First-principles data

hexagonal V₂MoC₃ (P-6m2)
functional: r²SCAN
mean atomic volume: 9 Å3/atom

ScGe2SbSe5 (P3m1)
functional: r²SCAN+rVV10
mean atomic volume: 24 Å3/atom